Computed values

| formula | symmetry | system | measured | functional | remark | result |
|---|---|---|---|---|---|---|
| cubic BZO | - | -2.4% uniaxial strain parallel to [111] | - | GLLB-SC | - | harmonic average of the effective mass of holes over crystal directions 1.427 mₑ |
| NaLiNb$_{2}$O$_{6}$ | No. 146 | -0.8% uniaxial strain parallel to [0001] | - | GLLB-SC | - | harmonic average of the effective mass of holes over crystal directions 3.542 mₑ |
| LaBiSc2O6 | R32 | - | - | DFT-PBE | - | harmonic average of the effective mass of holes over crystal directions 3.640 mₑ |
| TiSiO4 | Cmmm | - | - | WC | - | harmonic average of the effective mass of holes over crystal directions 1.796 mₑ |
| ordered MgS$_{0.625}$Se$_{0.375}$ | No. 156 | - | - | PBE+D3(BJ) | - | harmonic average of the effective mass of holes over crystal directions 0.758 mₑ |
| thallium tantalum selenide | No. 217 | - | - | revPBE | - | harmonic average of the effective mass of holes over crystal directions 1.108 mₑ |
| ordered In0.2Ga0.2Al0.6Sb | Imm2, #44 | - | - | revPBE+D3(BJ) | - | harmonic average of the effective mass of holes over crystal directions 0.123 mₑ |
| B3 silver(I) bromide | - | +1.5% (001) biaxial strain | unstrained AgBr (Fm-3m): hole mass = 1.71 m_e (single crystal, polaron mass; one of two values from band anisotropy, cyclotron resonance) | DFT-r2SCAN | - | harmonic average of the effective mass of holes over crystal directions 0.678 mₑ; strain energy 0.262 meV atom⁻¹; direction-averaged in-plane stress σ$_{ip}$ (positive for tension) 0.086 GPa |
| WMo$_{3}$S$_{2}$Te$_{6}$ | No. 44 | - | - | DFT-PBE | doubtful | harmonic average of the effective mass of holes over crystal directions 0.875 mₑ |
| niobia | No. 65 | +2% axial strain along [001] at fixed cross-section | - | DFT-r2SCAN | - | harmonic average of the effective mass of holes over crystal directions 2.113 mₑ; strain energy 10.95 meV atom⁻¹; uniaxial stress (tension positive) 12.41 GPa |
| CdHgZn2S4 | P3m1 | - | - | DFT-PBE | - | harmonic average of the effective mass of holes over crystal directions 0.332 mₑ |
| GaAlWO$_{6}$ | No. 113 | - | - | DFT-r2SCAN | - | harmonic average of the effective mass of holes over crystal directions 1.718 mₑ |
| SrGe$_{2}$O$_{5}$ | No. 2 | - | - | LAK | doubtful | harmonic average of the effective mass of holes over crystal directions 2.857 mₑ |
| 39R-SiC | R3m | +2.25% uniaxial strain along [0001], other dimensions held | unstrained SiC (6H, P63mc): hole mass = 1 m_e | GFN1-xTB (tight binding) | - | harmonic average of the effective mass of holes over crystal directions 1.066 mₑ |
| Hf$_{2}$ZrTiO$_{8}$ | No. 25 | at 4.5 GPa | - | DFT (LDA) | doubtful | harmonic average of the effective mass of holes over crystal directions 1.600 mₑ |
| KBiO2 | R-3m | at 5 GPa | - | BLYP | doubtful | harmonic average of the effective mass of holes over crystal directions 2.226 mₑ |
| SnGeO4 | Pnc2 | - | - | DFT-PBEsol | doubtful | harmonic average of the effective mass of holes over crystal directions 2.051 mₑ |
| In$_{2}$Al$_{3}$P$_{2}$As$_{3}$ | No. 44 | same cell size and shape as Ga$_{2}$Al$_{3}$P$_{2}$As$_{3}$ | - | DFT-PBEsol | - | harmonic average of the effective mass of holes over crystal directions 0.234 mₑ |
| Li2GaAlO4 | C2/m | +2% biaxial strain in the (001) plane, other dimensions held | - | DFT-PBE | doubtful | harmonic average of the effective mass of holes over crystal directions 1.248 mₑ |
| Pb$_{3}$Zr$_{2}$O$_{7}$ | No. 139 | at 6 GPa | - | DFT-PBE | - | harmonic average of the effective mass of holes over crystal directions 0.492 mₑ |
| KAgO | I4/mmm | +1.5% shear strain between [110] and [001] | - | DFT-r2SCAN | doubtful | harmonic average of the effective mass of holes over crystal directions 3.247 mₑ |
| Zn3V2O8 | Cmce | +2.4% biaxial strain in the (100) plane | - | DFT-PBE | doubtful | harmonic average of the effective mass of holes over crystal directions 1.563 mₑ |
| BaSr$_{2}$Sb$_{2}$ | No. 36 | - | - | PBE+D3 | doubtful: it relaxed to a cell whose proportions differ from the given one's by over 8% | harmonic average of the effective mass of holes over crystal directions 0.357 mₑ |
| In2GaAlO6 | Cm | -2% uniaxial strain along [010] | - | DFT-PBE | - | harmonic average of the effective mass of holes over crystal directions 2.945 mₑ |